DFT results

crystal; space group; theory; remark; result
Nb₂CrRuN₂; No. 99; GGA-PBEsol; without LO-TO splitting; top optical phonon 607 cm⁻¹
MgHgZn2Se4; Cm; OFR2; -; volume 24.7 Å³ per atom
MoInO4; Cmmm; PET-OMat-S (machine-learned potential); -; lowest optical phonon at the zone centre (negative if imaginary) 100.8 cm⁻¹
Sr₂ZnGa₂; No. 12; HSE12; -; density of states within about 0.2 eV of the Fermi level 0.430 states/eV per atom